DFT results

Q: What does r2SCAN give for K2NiF4-type Ca2SiO4 (+2.4% uniaxial strain along [110], other dimensions held)?
A: The static dielectric constant ε0 is 16.8.

Q: What does r2SCAN give for YPd2Ge2 [I4/mmm] (+1% uniaxial strain along [100], other dimensions held)?
A: The average distance from each atom to its closest neighbor is 2.625 angstrom, the minimum distance from Y to its nearest neighbors is 3.251 angstrom and the first-shell Y bond distance (max.) is 3.324 angstrom.

Q: What does PBEsol give for Cu2SnS3 [Cc] (+1% uniaxial strain along [001])?
A: The first-shell S bond distance (max.) is 2.521 angstrom and the average transverse strain is -0.326 %.

Q: What does r2SCAN+rVV10 give for CrZrWN3 [P3m1]?
A: The heat of formation is -0.80 eV per atom.

Q: What does PBEsol give for KRhS2 [R-3m]?
A: The volume per atom is 23.1 Å^3/atom.

Q: What does PBEsol give for AuCdCuZn [F-43m]?
A: The D(E) averaged from about 0.2 eV below to about 0.2 eV above EF is 0.247 states/eV per atom, the average Fermi velocity is 13.72 10⁵ m/s, the G_Hill is 20.92 GPa, the modulus of elasticity (Hill average) is 59.49 GPa, the C11 is 128.0 GPa and the C12 is 126.8 GPa.

Task: estimate the MACE-MPA-0 (machine-learned potential) result for BaSrIn4O8 [Pm].
Answer: polycrystalline transverse sound velocity 2.529 km/s and Debye temperature from elastic constants 335.9 K

Task: estimate the r2SCAN result for Mo2Co5Pt [Amm2].
Answer: magnetic moment per atom 0.54 Bohr magnetons per atom